First-principles data

When the 7-cation-layer free-standing (0001) slab of hexagonal wurtzite GaN (P63mc) (2×2 cell, 3 OH⁻ on the positive face and 3 H⁺ on the negative face, 1 In substituting Ga per 35 Å² cell, dopants in the outermost cation layer of the positive face) is calculated with r²SCAN+rVV10 (remark: not checked against measurements), the solution energy (taking up wurtzite InN and giving off wurtzite GaN) is -0.849 eV per In.